DFT results

According to HSE06 hybrid DFT, a (001)-oriented surface of Cu₄Ag in C2/m (film thickness 4.1 Å) (remark: doubtful: it includes the strain energy of another functional's geometry) has a surface energy of 1.45 J/m².
According to HSE06 hybrid DFT, a (001)-oriented surface of Nb₄Ta in I4/m (film thickness 6.5 Å) (remark: doubtful: it includes the strain energy of another functional's geometry) has a surface energy of 2.74 J/m².
At the rev-vdW-DF2 level, MoOCl4 in I4 shows a mean electron mass of 1.79 electron masses.
According to OFR2, a nanosheet of Re₂CoO₈ in P3̄m1 (2-layer stack) has a density of states within about 0.2 eV of the Fermi level of 0.268 states/eV per atom, a spin polarisation near the Fermi level of -100 % and a largest spin moment on one atom of 2.591 μB.
According to rev-vdW-DF2, H₆SeSBr₂ in R3m (remark: doubtful: it relaxed to a cell whose proportions differ from the given one's by over 8%) has a volume of 15.7 Å³ per atom.
According to r2SCAN meta-GGA, a neutral vacant tellurium site (next to 6 Sr) in CaSr₄Te₅ in I4/mmm (30-atom supercell, referenced to the pure elements) has a defect formation energy of 4.67 eV.
At the DFT (PBEsol) level, the (10-11) surface of Pd2NiSn4 in R-3m (3.6 Å film) (remark: doubtful) shows a density of states within about 0.2 eV of the Fermi level of 0.651 states/eV per atom.
At the MACE-MPA-0 (machine-learned potential) level, S substituting for N (next to 4 Al) in Ga4Al3N3P4 in Cm (1 in 9) shows a substitution energy of -0.20 eV.
According to DFT (PBEsol), a neutral Zn-on-Rh antisite in RhAg3Zn4 in P4/mmm (32-atom cell, from the pure elements) (remark: doubtful) has a defect formation energy of 0.89 eV.
At the optPBE-vdW level, silicon incorporated on the arsenic sublattice in AsP₃ in R3m (site fraction 1/16) shows a density of states within about 0.4 eV of the Fermi level of 0.155 states/eV per atom.
According to r2SCAN meta-GGA, the (110) surface of BiNbO4 in Cmc21 (3.8 Å film) has a calculated band gap of 3.47 eV. As measured, bulk BiNbO4 (phase not stated) has a band gap of 3.5 eV.
According to vdW-DF-cx, fluorine incorporated on the oxygen sublattice (3-fold site) in Cu₂SrO₃ in Cmmm (dopant: F, 16.7%) has a density of states within about 0.4 eV of the Fermi level of 0.329 states/eV per atom.